Crystal & Theory & Remark & Thermochemical threshold energy at 0 K [eV] \\
\hline
electron-induced heterolytic dissociation RuCl2(CO) → RuCl2⁻ + CO⁺ in the gas phase & ωB97M-V//ωB97X-D3(BJ) & not checked against measurements & 12.60 \\
gas-phase dissociative ionization e⁻ + AlEtCl2 → AlCl2⁺ + C2H5 + 2 e⁻ & B2GP-PLYP-D3(BJ)//ωB97X-D3(BJ) & not checked against measurements & 11.09 \\
polar dissociation of an isolated ScCl2(SH) molecule to ScCl(SH)⁺ and Cl⁻ by electron impact & CCSD(T)//ωB97X-D3(BJ) & not checked against measurements & 8.65 \\
gas-phase dissociative electron attachment e⁻ + TeHPh → TePh + H⁻ & ωB97M-V//ωB97X-D3(BJ) & not checked against measurements & 1.84 \\